First-principles data

According to r2SCAN, GaHf2N(11-20) [R-3m] (6.4 Å thin film) has a calculated bandgap of 0.0 eV.
According to optB86b-vdW, PtPd5 [C2/m] has a calculated bandgap of 0.0 eV.
At the HSE06 level, the (11-20) surface of Sc2BiSe [R3m] (7.8 Å film) shows a calculated bandgap of 0.3 eV.
According to HSE06, SnPtY [P-62m] has a calculated bandgap of 0.0 eV.
At the HSE12 level, Ni3La2Si2 [C2/m] shows a calculated bandgap of 0.0 eV.
At the HSE06 level, Pb3TeSeBr2 [P-1] shows a calculated bandgap of 1.5 eV.
According to HSE06, Mg4ZnS3Se2 [Cm] has a calculated bandgap of 3.6 eV.
At the LDA level, a nanosheet of LaH2Cl [R-3m] (3L) shows a calculated bandgap of 2.0 eV.
According to HSE06, Au4Pd2Sr(100) [I4/mmm] (3.5 Å thin film) has a calculated bandgap of 0.0 eV.
According to PBEsol, the (101) surface of Zr4ZnSb [P4/mcc] (6.5 Å film) has a calculated bandgap of 0.0 eV.
According to r2SCAN+D4, AgSi2P3 [Cm] (remark: doubtful: the gap is so narrow that the bands may be crossed or inverted) has a calculated bandgap of 0.1 eV.
At the HISS level, a nanosheet of Bi2PoSe2 [R3m] (2L) shows a calculated bandgap of 0.6 eV.
According to LDA, a nanosheet of ZnSn4MgO6 [Cm] (2L) has a calculated bandgap of 1.4 eV.
According to LDA, Al2Ti6C(111) [Fm-3m] (18.9 Å thin film) has a calculated bandgap of 0.0 eV.
According to LDA, RhNbBaO6 [P312] has a calculated bandgap of 0.0 eV.
At the HSE06 level, ordered Hg0.5Zn0.5S [Pmc2_1] shows a calculated bandgap of 1.6 eV.
At the PBEsol level, the (001) surface of Zr2PtGe2 [C2/m] (17.4 Å film) shows a calculated bandgap of 0.0 eV.
According to AM05, In3Zr2 [P4/m] has a calculated bandgap of 0.0 eV.
According to r2SCAN, Ga2Ca2Sr(100) [P4/mbm] (12.3 Å thin film) has a calculated bandgap of 0.0 eV.
According to HISS, LaLi2NaP2 [P-3m1] has a calculated bandgap of 1.4 eV.
According to EV93, Pr2NBi(100) [P4/nmm] (4.6 Å thin film) has a calculated bandgap of 0.3 eV.
At the v2-sregTM level, the (100) surface of Pd5In2Ge [Pbam] (8.4 Å film) shows a calculated bandgap of 0.0 eV.
According to HISS, InBaTeO6(11-20) [P312] (5.5 Å thin film) has a calculated bandgap of 0.0 eV.
According to HSE06, Nb3Ag2Se6Te(010) [Amm2] (10.2 Å thin film) has a calculated bandgap of 0.0 eV.